rearranged form of amorphous SiO2 with F, one impact of a neutral 5 eV F atom, incident along the normal, on a line that passes 0.56 Å from F 1.4 Å below the top and 0.92 Å from Si 2.3 Å below the top, slab at 0 K, at the moment of the greatest force on the projectile
functional: r²SCAN+rVV10 on r²SCAN geometries
remark: not checked against measurements; one trajectory, not a mean; a learned potential made the glass
potential energy relative to the slab at rest and the projectile at infinity: 2.21 eV

monoclinic ZrO2 [P2_1/c, no. 14], magnesium incorporated on the zirconium sublattice paired with titanium incorporated on the zirconium sublattice (MgZr–TiZr), charge -1, spin 1/2, about C1 symmetry, nucleus: Ti with 7 O at 1.78 to 2.51 Å, part of the defect, 4.22 Å from the atom with the most spin
functional: PBEsol on HSE06 geometries
remark: not checked against measurements; this charge is never the stable one
quadrupole coupling constant eQV_zz/h for titanium-47: 21.1 MHz

protolytic elimination of H2 from GeH(OCH3)3 + CH3OH to form Ge(OCH3)4 in the gas phase
functional: CCSD(T)//ωB97X-D3(BJ)
enthalpy change of the reaction at 298 K: -43.6 kJ/mol

InGaZnO4 [P2/m, no. 10], nitrogen incorporated on the oxygen sublattice paired with a zinc-site vacancy (NO–VZn), ordered-cation model, O site with local environment Ga×2, Zn×2, mean 1.99 Å, N↑ − N↓ equivalent to 2 μB at q = +1 and 1 μB at q = 0
functional: HISS
remark: one charge is never the lowest (negative U); such values missed their lab check
lattice relaxation energy in charge state +1, starting from the relaxed structure of charge state 0: 1.52 eV
S (q = +1, from the q = 0 geometry): 41
effective phonon energy ħΩ in charge state +1, along the +1/0 configuration coordinate: 34 meV
lattice relaxation energy in charge state 0, starting from the relaxed structure of charge state +1: 1.60 eV
S (q = 0, from the q = +1 geometry): 40
effective phonon energy ħΩ in charge state 0, along the +1/0 configuration coordinate: 37 meV

ZnSe, lead incorporated on the zinc sublattice (PbZn), spin magnetic moments of 0 and 1 μB in charge states +2 and +1, respectively
functional: DFT-HSE06
remark: from an extrapolated curve; such barriers missed their lab check, and real ones can be far lower
classical e⁻ capture barrier (CCD curve crossing, q_initial = +2): 1.28 eV

GaN, arsenic incorporated on the nitrogen sublattice paired with fluorine incorporated on the nitrogen sublattice (AsN–FN), q = +1, S = 1/2, approximately C1 symmetry
functional: PBEsol on HSE06 geometries
remark: this charge is never the stable one
integrated spin density summed over all As sites: 0.03 electrons
integrated spin density summed over all F sites: 0.10 electrons
integrated spin density summed over all Ga sites: 0.51 electrons
integrated spin density summed over all N sites: 0.36 electrons

missing O atom near the interface of amorphous HfO2 with amorphous SiO2, atomistic model 2, 0.6 Å into the amorphous SiO2 from interface 1, total charge 0, reaction: the O vacancy + H2 → 2 H on its cations
functional: DFT-HSE06
remark: one path at one site in one model; the bonds that change differ from those named; not checked against measurements
initial-state energy relative to the isolated neutral site and gas-phase H2: 0.40 eV
saddle-point energy relative to the neutral site and H2 at infinite separation: 2.60 eV
energy of the final state with respect to the neutral site plus free H2: 0.03 eV

an O vacancy with added 2 H near the interface of HfO2 on Si(001), 6.5 Å into the amorphous HfO2 from interface 1, the upper (001) face of Si against HfO2
functional: HISS
remark: one site in one model; a metastable level in HSE06; the passivant doesn't stay bonded at the defect; an unsure charge correction; its depth differs with its charge; the same calculation in HSE06 missed its lab check
(+4/+3) charge transition level above the Si VBM: 0.78 eV

decomposition of SiH4* to SiH3* + H* on Co/Si-terminated CoSi(100) preloaded with 1.9 (EtCp)/nm², A = 1.56 nm²
functional: rev-vdW-DF2
remark: not checked against measurements; it may split as it lands
reaction energy with each species adsorbed separately: -0.34 eV

migration of P atoms through the bulk rhodium lattice
functional: RPBE
remark: the same calculation in r2SCAN missed its lab check
ΔE_sub of P relative to the most stable P state there: 0.00 eV
substitutional phosphorus–rhodium vacancy pair energy relative to the most stable phosphorus state there: 1.25 eV
E(P interstitial or interstitialcy) − E(most stable P state there): 0.80 eV

wurtzite AlN with Zn on 25% of the cation sites and Mo on 8.33% of the cation sites, stress-free, one quasi-random Al32Zn12Mo4N48 cell, lowest unconstrained path found for polarization reversal in 48 formula units
functional: HSE06 on r²SCAN+rVV10 geometries
remark: an electronic state is unsure; a structure has almost no gap, so the k-mesh may be too coarse
calculated electronic band gap (at the transition state): 0.74 eV

adsorbate-free Ge(001)-(2×1), reaction P (second layer) + Ge (top layer) → P (top layer) + Ge (second layer) (direct exchange between the top two layers; the two bonded atoms swap places directly, with no adatom or vacancy to help), surface supercell of 2.56 nm²
functional: transition-state theory on r²SCAN+rVV10
remark: not checked against measurements; its electronic state is in doubt; the reference surface relaxed to a lower form
log10 of the rate constant in s⁻¹ at 300 °C: -0.1
log10 of the rate constant in s⁻¹ at 400 °C: 2.0
log10 of the rate constant in s⁻¹ at 500 °C: 3.4